[r²SCAN with HSE06 band edges] TiAl2 in contact with GaSb(100) (remark: this method failed its lab check): electron barrier height = 0.34 eV, hole barrier height = 0.19 eV
[r²SCAN with HSE06 band edges] ZrNi2Ga in contact with ZnO(0001) (remark: this method failed its lab check): electron barrier height = -0.79 eV, hole barrier height = 3.29 eV
[r²SCAN+rVV10 with HSE06 band edges] I41/amd Sn(100)/Pm-3m RbGeI3(110) contact (remark: this method failed a lab check: a barrier's change between two metals on one substrate): electron barrier height = 0.33 eV, hole barrier height = 0.03 eV
[r²SCAN+rVV10 with HSE06 band edges] Fm-3m NiSi2(110)/Pn-3m SiC2N4(110) contact (remark: this method failed a lab check: a barrier's change between two metals on one substrate): electron barrier height = 2.76 eV, hole barrier height = 2.80 eV
[r²SCAN+rVV10 with HSE06 band edges] Pm-3m LaMg(110)/R-3c LaAlO3(10-14) contact (remark: this method failed a lab check: a barrier's change between two metals on one substrate): electron barrier height = 0.80 eV, hole barrier height = 4.44 eV
[r²SCAN with HSE06 band edges] TiRu in contact with 4H-SiC(000-1) (remark: this method failed its lab check): electron barrier height = 1.59 eV, hole barrier height = 1.55 eV
[r²SCAN+rVV10 with HSE06 band edges] monolayer HfS2 on an Os(10-10) electrode (remark: the sheet didn't stay whole; this method failed a lab check: a barrier's change between two contacts, against spectra): electron barrier height = 0.56 eV, hole barrier height = 1.493 eV
[r²SCAN+rVV10 with HSE06 band edges] Pm-3m FeNi3(110)/R-3 CaMgC2O6(10-11) contact (remark: this method failed a lab check: a barrier's change between two metals on one substrate): electron barrier height = 2.59 eV, hole barrier height = 4.61 eV
[r²SCAN+rVV10 with HSE06 band edges] Fm-3m ScSe(100)/P-1 HfZrO4(101) [baddeleyite (-101)] contact (remark: this method failed a lab check: a barrier's change between two metals on one substrate): electron barrier height = 0.43 eV, hole barrier height = 4.94 eV
[r²SCAN with HSE06 band edges] Ni3Si on Si(110), with segregated Ti (remark: this method failed its lab check): electron barrier height = 0.47 eV, hole barrier height = 0.65 eV
[r²SCAN+rVV10 with HSE06 band edges] Fd-3m PrPt2(110)/Pnma YF3(010) contact (remark: this method failed a lab check: a barrier's change between two metals on one substrate; 4f levels left out): electron barrier height = 3.43 eV, hole barrier height = 6.89 eV
[r²SCAN with HSE06 band edges] YB12 in contact with Si(100) (remark: this method failed its lab check): electron barrier height = 0.34 eV, hole barrier height = 0.78 eV
[r²SCAN with HSE06 band edges] WIr in contact with Si(111) (remark: this method failed its lab check): electron barrier height = 0.63 eV, hole barrier height = 0.49 eV
[r²SCAN+rVV10 with HSE06 band edges] Pm-3m HfIr3(111)/P-31m SrSb2O6(11-20) contact (remark: this method failed a lab check: a barrier's change between two metals on one substrate): electron barrier height = 0.67 eV, hole barrier height = 4.18 eV
[r²SCAN with HSE06 band edges] YPt3 on 6H-SiC(0001) (remark: this method failed its lab check): electron barrier height = 1.16 eV, hole barrier height = 1.75 eV
[r²SCAN with HSE06 band edges] Mg2La on 4H-SiC(000-1) (remark: this method failed its lab check): electron barrier height = 2.51 eV, hole barrier height = 0.63 eV